Computed values

[PBE0-1/3] Ca2SeH2 (space group P-3m1): theoretical energy gap = 3.50 eV
[MN12-SX] CaAuAs (space group P-6m2), +1.5% uniaxial strain along [1-100]: theoretical energy gap = 0.00 eV